Calculated properties

Task: estimate the result of a mean-field microkinetic model on r2SCAN+rVV10//rev-vdW-DF2 (worse than guessing on published processes) for thermal ALD of cobalt films on Co(0001) from CoCl2, with SiH(CH3)3 as the second reactant (doses: 10 Pa for 2 s then 100 Pa for 10 s, with 5 s purges) (remark: this model missed its lab check; growth may be false or begin too cold, as the functionals may put it too far downhill; saturation is unsure, as dense layers rebuild the surface; self-limited growth, with solid C favoured).
Answer: net Co deposition per ALD cycle at 100 °C 0.26 atoms/nm²

Task: estimate the result of a mean-field microkinetic model on rev-vdW-DF2 (worse than guessing on published processes) for thermally activated (plasma-free) ALD of CoSi2 on CoSi2(111) with Si termination, half-cycles in the order Co2(CO)8, SiH2Cl2 (doses: 10 Pa for 2 s then 100 Pa for 10 s, with 5 s purges) (remark: this model missed its lab check; growth from the precursor alone may be false; the model has no sink for the precursor's carbon, so any that stays limits growth; saturation is unsure, as dense layers rebuild the surface; unlimited, CVD-like growth from an endless supply of gas, off the film's composition, with solid C favoured).
Answer: net Co deposition per ALD cycle at 300 °C 0.75 atoms/nm², net Si deposition per ALD cycle at 300 °C 0.027 atoms/nm², net Co deposition per ALD cycle at 400 °C 65 atoms/nm² and net Si deposition per ALD cycle at 400 °C 1.2 atoms/nm²